Calculated properties

HfSSe on PtTeS
functional: r2SCAN+rVV10 with HSE06 band edges
CBO (HfSSe relative to PtTeS): 0.428 eV

MoSSe on WTe2
functional: r2SCAN+rVV10 with HSE06 band edges
CBO (MoSSe relative to WTe$_2$): -0.053 eV

ZrS3 on phosphorene
functional: r2SCAN+rVV10 with HSE06 band edges
CBO (ZrS$_3$ relative to phosphorene): -0.788 eV

WS$_2$/HgI$_2$ van der Waals heterostructure
functional: r2SCAN+rVV10 with HSE06 band edges
CBO (WS$_2$ relative to HgI$_2$): 0.079 eV